First-principles data

GGA-PBEsol predicts that Mn2Co2Pt2AlGa in Pmn21 (2 + 2 superlattice) has a net magnetic moment μ of 1.25 Bohr magnetons per atom.
PBEsol+D3 predicts that BaSrCaMgCd2Sb2As2 in Cm, #8 (superlattice period 1 + 1) (remark: doubtful: it includes the strain energy of another functional's geometry) has an E_form of -0.79 eV atom⁻¹.
GGA-PBEsol predicts that ordered PtIn1.5Ga0.5 in Pn-3m, #224 has a V/N of 20.6 Å³ per atom.
PBEsol+SOC gives Ti2FeRh in Fm-3m, #225 a density of states within about 0.4 eV of the Fermi energy of 0.967 states/eV per atom, a largest local spin magnetic moment μ_spin of 0.748 μB and a maximum absolute m_orb over all atomic sites of 0.009 μB.
MACE-MPA-0 (machine-learned potential) gives MgTaPtAu in P4mm, #99 (superlattice period 1 + 1) an E_form of -0.52 eV atom⁻¹.
r²SCAN gives CsKCAs2 in Cm, #8 (superlattice period 3 + 3) an E_form of -0.14 eV atom⁻¹.
r²SCAN predicts that VRh in P4/mmm has an E_form of -0.40 eV atom⁻¹.
TASK predicts that TiGeO4 in Cmmm, #65 (superlattice period 1 + 1) has a median energy of optical transitions of 7.974 eV.